InGaZnO4 in the amorphous phase, O atom (bonded to 1 In, 1 Ga and 2 Zn; 3.48 Å from the defect) at an O vacancy (charge 0; the missing O was bonded to 1 In and 3 Ga; nearest metals Ga at 1.8 Å, Ga at 2.3 Å, Ga at 2.3 Å, In at 2.4 Å and Ga at 3.6 Å) | LAK on r2SCAN geometries (remark: such values missed their lab check; a learned potential made the glass; it may ionize in a larger cell) | ¹⁷O NMR quadrupolar coupling parameter C_Q: 3.33 MHz